When ReAlGe (space group #63) is calculated with DFT (r2SCAN), the net magnetization is 0.00 Bohr magnetons per atom.
We ran r2SCAN+rVV10 on GaHfSe3 (space group R-3) and found that its ρ is 6.54 g cm⁻³, its energy above the lowest-energy combination of other phases is 120 meV atom⁻¹ and its energy of cohesion is 4.64 eV/atom.
We ran the study of a defect in HSE06 (with r2SCAN+rVV10's lattice and size correction) on interstitial H in CaHgMo2O8 (space group I-4) and found that its HSE06 formation energy of H_i⁺ at the VBM (H2 gas reference) is -2.06 eV.
When CrTa16Mo7O48 (space group #1) is calculated with r2SCAN+U, the ρ is 8.49 g cm⁻³.
When Zn2Be8PoTe9 (space group Cm) is calculated with HSE06 with spin-orbit coupling, the theoretical band-gap energy is 1.92 eV.
We ran DFT (r2SCAN) on the (0001) facet of Ti2NbIn2N2 (space group #160) (slab: large) and found that its r²SCAN ΔE_ads(H) is 0.01 eV.
When SrThNi4Ge2As2 (space group #123) is calculated with DFT (r2SCAN), the incompressibility is 78 GPa.
When the (001) surface of Cs2Rb2BaSrTh2O8 (space group C2/m) is calculated with DFT (r2SCAN) (remark: about 1.7 eV more on a face of like energy), the semi-local DFT ionization potential (IP) is 1.41 eV and the depth of the conduction band minimum below the vacuum level in semilocal DFT is -1.48 eV.
When KNi2CoO4 (space group #65) is calculated with r2SCAN+U+rVV10, the incompressibility is 184 GPa.
We ran DFT (r2SCAN) on the (10-12) surface of Hf2V3Re (space group P63/mmc) and found that its γ_surf is 2.82 J/m^2.
When La2Ni3 (space group #64) is calculated with DFT (r2SCAN), the ρ is 7.95 g cm⁻³, the energy above the lowest-energy combination of other phases is 3 meV atom⁻¹, the energy of cohesion is 4.63 eV/atom and the D(EF) is 0.84 per eV per atom.
We ran DD-RSH-CAM with spin-orbit coupling on Zn2TiGeN4 (space group #82) and found that its theoretical DD-RSH-CAM Eg(min. direct) − Eg(fundamental) is 0.47 eV.
Experimentally, As2Te3 (C2/m) has a band gap of 1.0 eV (monoclinic, 0 K). We ran hybrid DFT (HSE06) on α-As2Te3 (space group #12) and found that its theoretical band-gap energy is 0.76 eV.
When the (10-11) surface of Mo3Te4 (space group R-3) is calculated with DFT (r2SCAN) (remark: on (10−11), next to Mo), the dissociative adsorption barrier of gas-phase H2 (r2SCAN) is 0.33 eV, the activation barrier Ea for H2(ads) dissociation calculated with the r2SCAN functional is 0.78 eV and the transition-state energy ETS for dissociative adsorption of H2 (r²SCAN) is 0.33 eV.
When Ga(OH)2Cl (space group #12) is calculated with DFT (r2SCAN), the net magnetization is 0.00 Bohr magnetons per atom.
We ran r2SCAN+rVV10 on Ba4Hf3O8(O2)2 (space group #15) and found that its mean surface energy of the equilibrium morphology is 0.92 J/m^2, its surface area fraction of the dominant form on the equilibrium crystal shape is 53 %, its equilibrium crystal shape (ECS) flatness is 2.06, its particle elongation (Gibbs–Wulff construction) is 1.08, its equilibrium morphology sphericity is 0.79 and its 5 nm particle formation energy is -3.098 eV/atom.
We ran r2SCAN+rVV10 on the (1 1 1) facet of P4O6 (space group #11) and found that its γ_surf is 0.11 J/m^2.
We ran DFT (r2SCAN) on Ti3Co2 (space group P4/mmm) and found that its G-modulus is 77 GPa and its modulus of elasticity is 197 GPa.
When GdAsO4 (space group #14) is calculated with DFT (r2SCAN), the theoretical band-gap energy is 4.73 eV.
When NaTi2W4Bi2 (space group I4/mmm) is calculated with DFT (r2SCAN), the ρ is 11.98 g cm⁻³, the energy of cohesion is 5.30 eV/atom and the D(EF) is 0.48 per eV per atom.
When the (0 0 1) facet of BaSrSiO4 (space group #19) is calculated with DFT (r2SCAN), the γ_surf is 0.81 J/m^2.
When the (1 -1 0) facet of Ag16PbMg7Ge8Se32 (space group #1) is calculated with DFT (r2SCAN) (remark: may be polar), the γ_surf is 0.40 J/m^2.
When KMg2RhSb3O11(OH) (space group #2) is calculated with r2SCAN, with faces that a learned potential relaxed and DFT didn't, the formation energy of a 5 nm nanoparticle from MLIP-relaxed slabs (no DFT relaxation) is -1.696 eV/atom.
We ran DFT (r2SCAN) on Ca2CrTc2O12 (space group #15) and found that its ΔHf is -2.11 eV/atom.